[rev-vdW-DF2//r2SCAN+rVV10] otherwise hydrogen-terminated GaN(0001) surface with one substitutional scandium atom on the nearest same-sublattice top-layer site not bonded to the reaction site, reaction NH2* + H* → NH3(g) (recombinative desorption) at two neighbouring top atoms (Ga-NH2 and Ga-H), three-quarters of the surface atoms H-terminated, A = 1.05 nm² per cell (remark: not checked against measurements; the surface rearranged as it relaxed): overall reaction energy, products separated = 2.63 eV, reaction energy, final state = products on the surface before desorption = 1.73 eV, desorption energy E_des (gaseous product) = 0.89 eV
[transition-state theory on rev-vdW-DF2//r2SCAN+rVV10] bare (0001) face of ruthenium, (cyclopentadienyl)tris(dimethylamido)hafnium adsorbed on a full inhibitor layer of N,N-dimethylaniline (bound by PhNMe2 → C8H10N* + ½ H2; 1.9 per nm²), less one molecule per cell,, 1.57 nm² of surface per supercell (remark: not checked against measurements; with estimated vibrations): Arrhenius Ea for molecular desorption at 250 °C = 1.01 eV, log10 of the rate constant for non-dissociative desorption in s⁻¹ at 150 °C = 7.0, log10 of the rate constant for non-dissociative desorption in s⁻¹ at 250 °C = 9.4, log10 of the rate constant for non-dissociative desorption in s⁻¹ at 350 °C = 10.9
[scalar-relativistic CCSD(T)] pair of neutral Ge and Hg atoms in vacuum, state: lowest found, energy reference: free atoms (remark: not checked against measurements): interatomic potential energy U(r) at r = 0.9 Å = 342.0 eV, interatomic potential energy U(r) at r = 1 Å = 215.8 eV, interatomic potential energy U(r) at r = 1.1 Å = 135.3 eV, interatomic potential energy U(r) at r = 1.2 Å = 85.34 eV, interatomic potential energy U(r) at r = 1.3 Å = 54.25 eV, interatomic potential energy U(r) at r = 1.4 Å = 34.66 eV
[ωB97M-V//PBE0-D3(BJ)] gas-phase reaction InMe2(NMe2) → InHMe2 + MeN=CH2 (remark: not checked against measurements): reaction enthalpy ΔHr at T = 298 K = 109.7 kJ/mol, ΔrG (298 K, 1 bar) = 59 kJ/mol, ΔrG (500 K, 1 bar) = 23 kJ/mol, ΔrG (700 K, 1 bar) = -13 kJ/mol
[rev-vdW-DF2] SiHCl3 adsorbed on bare Mo(110), coverage 0.89 per nm², reacted: split into SiH (on Mo) and 3 × Cl (on Mo), 3 Si-Cl bonds opened (remark: the same calculation in r2SCAN+rVV10 missed its lab check; other products may be lower): energy change on reactive adsorption of the gas-phase molecule (negative if exothermic) = -5.32 eV
[harmonic transition-state theory on RPBE//rev-vdW-DF2] reaction RhCp(CO)* → Rh(Cp)* + CO* on Rh(111): decadic logarithm of the forward rate coefficient in s⁻¹ at 200 °C = 13.0, decadic logarithm of the forward rate coefficient in s⁻¹ at 300 °C = 13.1, decadic logarithm of the forward rate coefficient in s⁻¹ at 400 °C = 13.1, log10(k_rev/s⁻¹) at 300 °C, per site at unit coverages = 6.6
[r2SCAN molecular dynamics] bare GaAs(110), recoil ejection of As from the surface, kick 25° from the outward normal at a random open azimuth to the As atom, which has 3 As-Ga bonds to the surface and is outermost, 1.35 nm² cell at 0 K, one trajectory after a recoil of 9.215 eV: restoring force on As at 12.41 fs = 2.21 eV/Å, restoring force on As at 24.53 fs = 2.99 eV/Å, restoring force on As at 38.1 fs = 2.73 eV/Å, restoring force on As at 56 fs = 1.62 eV/Å, restoring force on As at 75.51 fs = 1.46 eV/Å, restoring force on As at 96.64 fs = 1.31 eV/Å
[optB88-vdW//rev-vdW-DF2] reaction H2O* + O* → 2 OH* on Mo/N-terminated β-Mo2N(001) (remark: the same calculation in rev-vdW-DF2 missed its lab check; no saddle, as the path falls straight to the products; the top lies below the separated reactants or products): top of the proposed energy profile, referenced to the individually adsorbed reactants = -0.32 eV
[DFT (PBEsol)] amorphous SiO2 with 4.1 OH per nm², band of the bend of OH bonded to Si (the highest in wavenumber of 3 such; one mode per cell) at the reacting site before the step O-H* + SiMe3Cl → O-SiMe3* + HCl, 1.5 nm² cell (remark: such values missed their lab check in r2SCAN+rVV10; one small patch, and a learned potential made the glass): vibrational frequency in the harmonic approximation = 1120 cm-1
[HSE06 hybrid DFT] wurtzite GaN with Zn on 6.25% of the cation sites and W on 2.08% of the cation sites, stress-free, one quasi-random Ga44Zn3WN48 cell (remark: not checked against measurements): ε11^S (static, ⊥ c) = 9.78, static dielectric tensor component ε33 at fixed strain = 11.29
[r2SCAN+rVV10 on rev-vdW-DF2 geometries] bare Cu2O(111), ordered monolayer of the thiol C11H24S (R-SH → RS* + H*, R = undecyl, H* on a surface anion), 4.84 molecules per nm², 3 per cell (remark: this kind of calculation missed its lab check; such changes were mostly too negative; a non-stoichiometric surface may be more stable; the molecules pull a cation off the surface, and may etch it): WF shift vs. uncoated substrate (flat-band vacuum-level step) = -1.66 eV
[BEEF-vdW on rescaled rev-vdW-DF2 geometries] single antimony solute atom on a substitutional site 4.6 Å below the (110) surface of niobium (remark: the same calculation in rev-vdW-DF2 missed its lab check on pure metals): ΔE for host + SbH3(g) → host with Sb in place of one Nb + 3/2 H2(g) + Nb(s) = -2.13 eV
[r2SCAN meta-GGA] indium metal [I4/mmm], body-centred tetragonal structure, in tension along [001], other stresses relaxed (remark: in r2SCAN the structure is unstable, or nearly so, even before it's strained): spacing of the In-In neighbours stretched most by the load at 42.5% strain in tension = 4.173 Å, spacing of the In-In neighbours stretched most by the load at 45% strain in tension = 4.227 Å, spacing of the In-In neighbours stretched most by the load at 47.5% strain in tension = 4.281 Å, spacing of the In-In neighbours stretched most by the load at 50% strain in tension = 4.335 Å
[r2SCAN ΔSCF on r2SCAN+rVV10 geometries] hydroxyl-covered monoclinic HfO2(-111) with OH densities of 2.3 nm⁻² (terminal) and 2.3 nm⁻² (bridging), C atom (in C8H8O2Ru; bonded to 2 H and 2 C; one of 2 alike) of the adsorbed product of the step Ru(chd)(CO)3 → Ru(chd)(CO)2* + CO (chd = 1,3-cyclohexadiene), surface coverage 0.76 nm⁻² (remark: not checked against measurements; the product may have lower forms): core-level C 1s binding-energy shift (relative to C bonded to 2 H and 2 C in gaseous Ru(chd)(CO)3) = -0.87 eV, initial-state part of the C 1s shift (relative to C bonded to 2 H and 2 C in gaseous Ru(chd)(CO)3) = -0.04 eV, final-state (screening) part of the C 1s shift (relative to C bonded to 2 H and 2 C in gaseous Ru(chd)(CO)3) = -0.83 eV
[RPBE on r2SCAN+rVV10 geometries] one Hf atom on a substrate-free 1T-HfS2 single layer with an isolated S vacancy in the upper atomic plane of S (remark: the same calculation in r2SCAN+rVV10 missed its lab check): energy at the penetration transition state, referenced to the free atom = -2.16 eV, energy difference between the penetration transition state and an adatom on the pristine sheet, positive if the transition state is higher = 2.03 eV
[r2SCAN + harmonic transition-state theory] TiSi2 [Fddd], S migration by the interstitial mechanism, at rest S takes a site of Si and pushes that atom out, with a the shortest axis and c the longest, in the slowest direction, along [100] (remark: not checked against measurements; most of the impurity would be trapped at vacancies, so a measured diffusivity would be lower): log10 of the diffusion coefficient in m²/s at 100 °C = -24.0, log10 of the diffusion coefficient in m²/s at 400 °C = -16.3, log10 of the diffusion coefficient in m²/s at 800 °C = -12.8, activation energy for diffusion from the Arrhenius slope at 400 °C = 1.27 eV, log10 D0 (D0 in m²/s, T = 400 °C) = -6.8
[HSE06 on r2SCAN+rVV10 geometries] wurtzite Al0.67Sc0.33N alloyed with In at 16.7% of the cation sites, zero stress, one Al24Sc16In8N48 SQS supercell, best unconstrained minimum-energy path found for switching 48 f.u.: computed band gap Eg (at the transition state) = 3.40 eV
[r2SCAN meta-GGA] diamond-cubic germanium [Fd-3m], V_Ge-F_i pair, at the measured lattice, charge +1, atom: Ge with 3 Ge at 2.43 Å and 1 F at 2.60 Å, 2.6 Å from the defect: ground-state q_Bader(Ge) = 0.17 e
[ωB97X-D3(BJ)] post-reaction complex for the gas-phase ligand metathesis RuF5 + AlCl3 → RuClF4 + AlCl2F, quartet PES (remark: spin-contaminated): excess of spin-up over spin-down electrons on the first reactant's atoms = 2.69
[scalar-relativistic r2SCAN] pair of neutral Ti and Kr atoms in vacuum, lowest electronic state found, unrestricted calculation: number of unpaired electrons (nα − nβ) at r = 2.6 Å = 4, number of unpaired electrons (nα − nβ) at r = 2.8 Å = 4, number of unpaired electrons (nα − nβ) at r = 3 Å = 4
[r2SCAN meta-GGA] InGaZnO4 in a low-density amorphous state at 5.24 g/cm³, O atom (bonded to 1 In and 2 Ga; 2.84 Å from the defect) at an O vacancy (charge 0; the missing O was bonded to 2 Ga and 2 Zn; nearest metals Ga at 1.5 Å, Ga at 1.6 Å, Zn at 2.5 Å, Zn at 3.3 Å and Zn at 3.6 Å) (remark: not checked against measurements; a learned potential made the glass; with the core hole its sign may differ): O 1s BE shift (initial state only) vs. mean O BE of the defect-free film = 0.24 eV, O 1s binding energy shift without final-state effects, relative to the same atom in the absence of the defect = -0.24 eV
[transition-state theory on optB88-vdW//r2SCAN+rVV10] bare (110) face of tungsten, reaction [CH3O3S]* + MoCl5 → Cl* + [CH3O3S]MoCl4* at a full inhibitor layer of methanesulfonic acid (bound by MeSO3H → CH3SO3* + ½ H2; 6.1 per nm²), less one molecule per cell,, A = 1.48 nm², P = 10 Pa (remark: not checked against measurements; the reference layer relaxed to a lower form; with estimated vibrations): log k (base 10, k in s⁻¹) for the surface reaction from the adsorbed state at 400 °C = -3.4
[LAK on r2SCAN geometries] Si (Fd-3m) with Te on 3.12% of the Si sites (1.5×10²¹ cm⁻³), periodic array of neutral dopants, at the undoped r2SCAN lattice, no spin-orbit coupling (remark: not checked against measurements): electron Fermi energy referenced to the conduction band edge = 0.510 eV
[transition-state theory with Eckart tunneling on PW6B95-D3(BJ)//ωB97X-D3(BJ)] gas-phase protolytic ligand exchange between MoCl4 and HN(CH3)2 forming Mo(N(CH3)2)Cl3 and HCl (remark: the same calculation in ωB97M-V missed its lab check on rates): log10 of the bimolecular rate constant in cm³/(molecule·s) at 100 °C (high-pressure limit) = -19.2, log10 of the bimolecular rate constant in cm³/(molecule·s) at 200 °C (high-pressure limit) = -18.1, log10 of the bimolecular rate constant in cm³/(molecule·s) at 300 °C (high-pressure limit) = -17.3, log10 of the bimolecular rate constant in cm³/(molecule·s) at 400 °C (high-pressure limit) = -16.7